crystal & symmetry & theory & result \\
\hline
CdZnSnSb$_2$Se & P3m1, trigonal & r2SCAN+rVV10 & K$_0$ 49 GPa \\
Al2RhSe5 & Pmn21 & r2SCAN+rVV10 & D$_{calc}$ 4.92 g/cc; E$_{hull}$ (compound itself excluded from the hull) 39 meV/atom; E$_{coh}$ per atom 4.13 eV/atom; N(E$_F$) 0.23 per eV per atom \\